Simulation summary

* Pd2In3 (P-3m1), Li substituting for In (6-fold site), 1 in 18: GGA-PBEsol (remark: doubtful) substitution energy -0.16 eV
* La4Ge2As (I-42d, #122), Si_As, 1 out of 4: r2SCAN+SOC (remark: doubtful: it includes the strain energy of another functional's geometry) substitution energy 1.80 eV